Ga3AlPAs3 (R3m), +1.2% biaxial strain in the (11-20) plane
functional: HSE06
mean atomic volume: 22.7 Å³ per atom

V2Ru (C2/m)
functional: mBEEF
average DOS within approximately ±0.4 eV of the Fermi level: 0.736 states/eV per atom

CuPdRuNb (Pmmm, no. 47)
functional: TM
formation enthalpy: -0.21 eV per atom

MnNb4 (I4/m, no. 87), +1% biaxial strain parallel to (001)
functional: r2SCAN
lowest ω_opt(Γ) (< 0 if imaginary): 151.1 cm^-1

IrRuNb (P63/mmc, no. 194)
functional: PBEsol
elastic constant C33: 514.0 GPa
elastic constant C44: 57.05 GPa
unscreened plasma energy averaged over polarisation directions: 4.280 eV
ab-plane unscreened plasma frequency: 4.114 eV
intraband plasma energy for polarisation parallel to the c axis: 4.592 eV
direction-averaged ρλ: 13.33 10⁻¹⁶ Ω m²

AlIn3As4 (R3m, no. 160), ε_[11-20] = +0.8%, uniaxial
functional: PET-OMat-S+D3(BJ) (machine-learned potential)
E(ε) − E(0): 0.356 meV atom⁻¹
uniaxial stress (tension positive): 0.559 GPa

Ru2MoNb3 (P4/mmm, no. 123)
functional: r2SCAN
ρ: 9.920 g/cm^3
mean distance to the closest neighbouring atom: 2.730 Å
a: 3.187 Å
c: 9.504 Å
mean Nb-site bond distance (CN = 8): 2.755 Å

ZnPd5 (C2/m, no. 12)
functional: HISS
mean atomic volume: 14.7 Å³ per atom

Ba3Mg2As4 (C2/m), at 6 GPa
functional: PBEsol
theoretical band gap Eg: 0.00 eV

ZrHfN2O (I4mm, no. 107), under 9 GPa
functional: PET-OMat-S+D3(BJ) (machine-learned potential)
mean atomic volume: 16.5 Å³ per atom

LaTi2Ga2 (I4/mmm)
functional: r2SCAN
lowest ω_opt(Γ) (< 0 if imaginary): 112.4 cm^-1

Pt4LaCa (Immm, no. 71)
functional: PBEsol
lowest ω_opt(Γ) (< 0 if imaginary): 21.19 cm^-1

Zr2Pt2Se7Te (P3m1), +1.5% uniaxial strain along [1-100], other dimensions held
functional: r²SCAN+D3(BJ)
theoretical band gap Eg: 0.00 eV

Pt4Ti3 (I4/mmm, no. 139), ε_[100] = -1.6%, uniaxial
functional: HSE06
remark: without LO-TO splitting
top zone-centre optical mode: 286 cm^-1

SnNi3N (Pm-3m, no. 221), +1.5% biaxial strain parallel to (111)
functional: PBEsol
average DOS within approximately ±0.2 eV of the Fermi level: 0.734 states/eV per atom
E(ε) − E(0): 3.003 meV atom⁻¹
⟨σ∥⟩ (tension positive): 2.765 GPa

Nb3ZrC4 (Pm-3m, no. 221)
functional: rSCAN
mean atomic volume: 11.7 Å³ per atom

NbHf2Ag2PO10 (C2, no. 5)
functional: r2SCAN
remark: doubtful
hole effective mass (harmonic mean over directions): 4.589 m_e

MgAlInSe4 (Imma)
functional: HSE06
CBM effective mass: 0.32 m_e

Sr3Zn3BiAs2H3 (R3), at 10 GPa
functional: r²SCAN+D3(BJ)-ATM
theoretical band gap Eg: 1.44 eV

B1 ZnO, ε_[001] = -0.5%, uniaxial
functional: r2SCAN
theoretical minimum direct band gap: 3.005 eV
experiment: unstrained ZnO (wurtzite, P63mc): band gap = 3.37 eV

Sn2Co (I4/mcm, no. 140), ε_[110] = +3%, uniaxial
functional: r2SCAN
mean transverse strain ε_trans: -0.645 %

AgCuS2C2O6F6 (R3, no. 146)
functional: optPBE-vdW
formation enthalpy: -1.27 eV per atom

Al3B2P3As2 (R3m, no. 160), -1.5% biaxial strain parallel to (0001)
functional: PBEsol
remark: doubtful: the smearing may have much effect on the result
lowest ω_opt(Γ) (< 0 if imaginary): 58.95 cm^-1

AlIn3As2Sb2 (P3m1, no. 156), under 2 GPa
functional: r2SCAN
remark: without LO-TO splitting
top zone-centre optical mode: 348 cm^-1

RhMoP (P-62m, no. 189)
functional: WC
remark: doubtful: it includes the strain energy of another functional's geometry
formation enthalpy: -0.63 eV per atom

AgLuSrSe3 (C2/m, no. 12)
functional: PET-MAD-S 1.6 (machine-learned potential)
bulk modulus B0: 54 GPa

PdMn2Ti3 (P4/mmm, no. 123)
functional: HSE06
formation enthalpy: -0.02 eV per atom

PbAgP (R3m, no. 160)
functional: LDA
mean atomic volume: 27.7 Å³ per atom

1T-VSe2 (P-3m1), -2% uniaxial strain along [0001]
functional: rVV10
magnetic moment per atom: 0.27 μB per atom

CdMgS2 (R3m, no. 160)
functional: LDA
mean atomic volume: 23.2 Å³ per atom

NiO2F (C2221)
functional: TM
average DOS within approximately ±0.2 eV of the Fermi level: 0.534 states/eV per atom

Hf3S2Se3Te (P3m1, no. 156), -2.4% biaxial strain parallel to (0001)
functional: LDA
theoretical band gap Eg: 0.00 eV